Computed values

HSE06-D3(BJ)//r2SCAN+rVV10 with a CCSD(T) cluster correction gives the reaction BH3(g) → BH2* + H* (dissociative adsorption) at the two atoms of one dimer (bare Si and bare Si) on otherwise Cl-covered Si(001)-2×1 (2.36 nm² cell) (remark: r2SCAN+rVV10 missed its lab check on barriers; a higher saddle may lie on the way; the saddle covers only a later part of the step) an energy barrier measured from the start of the path of -0.02 eV, an energy of the transition state above the separated reactants of -2.04 eV and an activation energy of the reverse reaction of 0.11 eV. rev-vdW-DF2//r2SCAN+rVV10 predicts that the reaction Si-H* + HfCl4 → Si-Cl* + HfHCl3 on Si-H-terminated α-cristobalite SiO2(101) (4.9 groups/nm²) (A = 1.63 nm² per cell) (remark: r2SCAN+rVV10 missed its lab check on barriers) has an activation energy from the adsorbed state of 1.14 eV and a saddle-point energy relative to the isolated reactants of 0.81 eV.